Simulation summary

formula; space group; system; functional; remark; result
Fe₆ZrGe₄; R-3m, rhombohedral; -; GGA-PBEsol; not the ground state; "density of states within about 0.4 eV of the Fermi energy 1.064 states/eV per atom; spin polarisation near the Fermi level -35.01 %; Hill-averaged shear modulus GH 73.21 GPa; Young's modulus E in the Hill approximation 191.2 GPa; elastic constant C11 307.9 GPa; elastic constant C12 132.5 GPa"
ZrPd6Zn; P4/mmm; -; HSEsol; -; density of states within about 0.4 eV of the Fermi energy 0.395 states/eV per atom
Bi2O2BrI; P4mm; sheet, 2 layers; r2SCAN+D3(BJ); doubtful; ionization potential (IP) 6.81 eV
SrAg₂GeS₄(010) surface; Pmn2₁, orthorhombic; 13.0 Å thick; HSE06 hybrid DFT; -; computed Eg (direct) 2.790 eV
Ga₂SeS; Cm, monoclinic; two-dimensional crystal, 2 ML; TASK; doubtful; ionization potential (IP) 5.82 eV
TiTa2Si2; P4/mbm; (100) surface, 6.6 Å film; optB88-vdW; -; density of states within about 0.2 eV of the Fermi energy 1.082 states/eV per atom
K₄HgP₂(11-20) surface; R-3m, rhombohedral; 5.6 Å thick; r2SCAN meta-GGA; -; "mean NN distance 2.850 Å; distance between the top and bottom atomic planes of the slab 3.358 Å; closest atom–atom distance 2.392 Å"
InGaAl₄As₆; Cm, monoclinic; -; r2SCAN meta-GGA; -; avg. distance from Ga to its 4 NNs 2.472 Å
Pb₆S₅Se; C2/m, monoclinic; -; r2SCAN meta-GGA; doubtful; average electron effective mass 0.17 mₑ
CdInSbS; R3m; Cu substituting for Cd, 1 in 7; HSE06 hybrid DFT; doubtful: it includes the strain energy of another functional's geometry; energy of substitution 1.16 eV
V₂Mo₂Ge₃Si₅; Amm2, orthorhombic; Zr_V defect (next to 3 Ge and 7 Si), 1 out of 6; MS-B86bl; doubtful: it includes the strain energy of another functional's geometry; energy of substitution 0.41 eV
AgCuIn₄; Cccm, orthorhombic; V_In⁰ defect (site 2 of 2), periodic cell with 36 atoms; r2SCAN meta-GGA; -; density of states within about 0.4 eV of the Fermi energy 0.340 states/eV per atom
Zr₃IrRhAuZn₃; P3, trigonal; Fe_Ir defect, 1 out of 6; r2SCAN+rVV10; -; density of states within about 0.4 eV of the Fermi energy 0.598 states/eV per atom
tetragonal FeSi₂(110) surface; -; 9.5 Å thick; r2SCAN meta-GGA; -; density of states within about 0.2 eV of the Fermi energy 0.427 states/eV per atom
LaNiGa(11-20) surface; P6₃/mmc, hexagonal; 8.5 Å thick; HSE06 hybrid DFT; -; density of states within about 0.2 eV of the Fermi energy 0.601 states/eV per atom
VRh3; Pm-3m; Mo substituting for Rh, 1 in 24; HSE06 hybrid DFT; -; energy of substitution 0.83 eV